1. Ga substituting for Sn in free-standing monolayer 1T-SnS2: HSE06 hybrid DFT (remark: one charge is never the lowest in HSE06 (negative U); such values missed their lab check) (+/0) level relative to the valence band maximum 1.49 eV, (+/0) level's depth below the conduction band minimum 1.03 eV, CTL (+1/0) w.r.t. vacuum -5.95 eV, (0/-) level relative to the valence band maximum 0.78 eV, (0/-) level's depth below the conduction band minimum 1.74 eV, CTL (0/-1) w.r.t. vacuum -6.66 eV
2. zeta-niobium pentoxide, Ta in an interstitial position: DD-RSH-CAM (remark: not converged with the cell's size; a lower state may be missing; spin-orbit coupling matters here, and is left out; less sure for a partly filled d or f shell; a charge may not be stable; the guest may have taken a host atom's site; this method missed its lab check) (2+/+) level relative to the valence band maximum 4.20 eV, (2+/+) level's depth below the conduction band minimum 0.77 eV
3. c-silicon, Mn in an interstitial position adjacent to a substitutional Ga impurity, most favourable atomic arrangement for each defect charge: DD-r2SCAN (+/0) level relative to the valence band maximum 0.76 eV, ∂(ε(+1/0) − E_VBM)/∂P -20 meV/GPa, d[EC − ε(+1/0)]/dP 3 meV/GPa
4. YAG (YAG), Ru in an interstitial position: HSE06 hybrid DFT (remark: a lower state may be missing; less sure for a partly filled d or f shell; the host's gap may be too narrow; this method missed its lab check) (+/0) level relative to the valence band maximum 4.18 eV, (+/0) level's depth below the conduction band minimum 2.12 eV
5. F adatom on free-standing monolayer SnO: HSE06 hybrid DFT (remark: the defect holds the carrier little better than the perfect sheet does; such values missed their lab check) (-/2-) level relative to the valence band maximum 4.28 eV, (-/2-) level's depth below the conduction band minimum -0.29 eV, CTL (-1/-2) w.r.t. vacuum -1.82 eV
6. monoclinic Al7BN8 (Cm), Sb substitutional on B, alloy with ordered site occupancies: DD-RSH-CAM (2+/0) level relative to the valence band maximum 3.26 eV, (2+/0) level's depth below the conduction band minimum 2.66 eV, (0/2-) level relative to the valence band maximum 4.58 eV, (0/2-) level's depth below the conduction band minimum 1.33 eV
7. rutile (titanium dioxide), Sb substitutional on Ti: HSE06 hybrid DFT (remark: the host's gap is unsure; this method missed its lab check) (+/0) level relative to the valence band maximum 3.16 eV, (+/0) level's depth below the conduction band minimum 0.25 eV
8. substitutional defect Pd_Se in an unsupported 2H-WSe2 sheet one monolayer thick: dielectric-dependent range-separated hybrid r2SCAN (remark: such values missed their lab check) (0/-) level relative to the valence band maximum 2.25 eV, (0/-) level's depth below the conduction band minimum 0.33 eV, CTL (0/-1) w.r.t. vacuum -3.52 eV
9. interstitial N inside the layer in free-standing monolayer ZrNCl (β): dielectric-dependent range-separated hybrid r2SCAN (remark: the defect holds the carrier little better than the perfect sheet does; such values missed their lab check) (2+/+) level relative to the valence band maximum 0.47 eV, (2+/+) level's depth below the conduction band minimum 3.41 eV, CTL (+2/+1) w.r.t. vacuum -7.50 eV
10. Ni adatom on free-standing monolayer GaS: HSE06 hybrid DFT (remark: the same atoms are lower as another defect; such values missed their lab check) (0/-) level relative to the valence band maximum 3.12 eV, (0/-) level's depth below the conduction band minimum 0.11 eV, CTL (0/-1) w.r.t. vacuum -3.65 eV
11. substitutional N at the O site in amorphous InGaZnO4, O site, original bond lengths 2.02 Å (Ga) and 2.11, 2.16, 2.29 Å (In): HSE06 hybrid DFT (remark: a learned potential made the glass; not checked against measurements, and a related check on crystals missed; one site in one model; includes a lasting rearrangement of the glass) (+/-) level relative to the valence band maximum 1.70 eV
12. C (Fd-3m), Ag on C's site: HSE06 hybrid DFT (remark: less sure for a partly filled d or f shell; the host's gap may be too narrow) (2+/+) level relative to the valence band maximum 0.38 eV, (2+/+) level's depth below the conduction band minimum 4.92 eV, (+/0) level relative to the valence band maximum 1.42 eV, (+/0) level's depth below the conduction band minimum 3.88 eV, (0/-) level relative to the valence band maximum 3.37 eV, (0/-) level's depth below the conduction band minimum 1.92 eV
13. zinc-blende SiGe, native Ge interstitial, atomically ordered alloy, net magnetization 1 μB/cell (q = +1), 0 μB/cell (q = 0), metastable structure at q = +1: HSE06 hybrid DFT (remark: one charge is never the lowest (negative U); the same atoms are lower as another defect) (+/0) level relative to the valence band maximum 0.11 eV, (+/0) level's depth below the conduction band minimum 0.98 eV
14. rhombohedral aluminum fluoride, Zr substitutional on Al: HSE06 hybrid DFT (remark: less sure for a partly filled d or f shell; a charge may not be stable; the host's gap may be too narrow; this method missed its lab check) (-/2-) level relative to the valence band maximum 10.53 eV, (-/2-) level's depth below the conduction band minimum 0.01 eV
15. wurtzite cadmium sulfide, N substitutional on S: HSE06 hybrid DFT (remark: a charge may not be stable; not checked against measurements) (3+/2+) level relative to the valence band maximum 0.12 eV, (3+/2+) level's depth below the conduction band minimum 2.11 eV
16. Te substituting for S in free-standing monolayer 1T-PtS2: dielectric-dependent range-separated hybrid r2SCAN (remark: such values missed their lab check) (+/0) level relative to the valence band maximum 0.16 eV, (+/0) level's depth below the conduction band minimum 3.00 eV, CTL (+1/0) w.r.t. vacuum -7.10 eV